{"formula": "stepped 4H-SiC(000-1) surface with bilayer steps, H-terminated except at the reaction site", "case": "reaction SiHCl3(g) → SiCl3* + H* (dissociative adsorption; SiCl3 goes to the C atom and H to the Si atom) at an atom of a step's edge and a top atom bonded to it (bare Si and bare C), surface cell area 2.62 nm²", "xc": "r²SCAN+rVV10", "Si-C distance at the transition state (a bond that the reaction forms) [Å]": 2.63, "H-Si distance at the transition state (a bond that the reaction forms) [Å]": 2.66, "Si-H distance at the transition state (a bond that the reaction breaks) [Å]": 1.47, "lower bound on the transition state's imaginary frequency [cm-1]": 84}